Computed values

r2SCAN, initial state alone predicts that hexagonal YPdAl (P-62m) (element: Pd) has a mean initial-state E_B(Pd 3d5/2) of 336.15 eV and a largest initial-state Pd 3d5/2 core-level shift between any two sites of 0.16 eV.

r2SCAN, initial state alone gives LaPd2B2C (I4/mmm) (element: Pd) a mean initial-state E_B(Pd 3d5/2) of 336.40 eV and a largest initial-state Pd 3d5/2 core-level shift between any two sites of 0.00 eV.